First-principles data

We ran ωB97M-V//ωB97X-D3(BJ) on gaseous BCl2(NHMe) (name: dichloro(methylamino)borane) and found that its vertical ionisation energy (VIE) is 10.14 eV.
We ran B2GP-PLYP-D3(BJ)//ωB97X-D3(BJ) on gaseous SnCl2Br2 (name: dibromodichlorotin) (remark: not checked against measurements) and found that its vertical ionisation energy (VIE) is 11.06 eV, its adiabatic IP is 10.49 eV, its vertical electron affinity is 1.51 eV, its adiabatic EA is 2.58 eV and its anion VDE is 3.59 eV.
We ran B2GP-PLYP-D3(BJ)//ωB97X-D3(BJ) on gaseous SeEt2 (name: diethylselenium) and found that its vertical ionisation energy (VIE) is 8.07 eV.
We ran r2SCAN-D4//ωB97X-D3(BJ) on gaseous AlH2(OiPr) (name: dihydrido(isopropoxo)aluminium) (remark: not checked against measurements) and found that its vertical ionisation energy (VIE) is 9.77 eV, its adiabatic IP is 9.13 eV, its adiabatic EA is 0.33 eV and its anion VDE is 1.09 eV.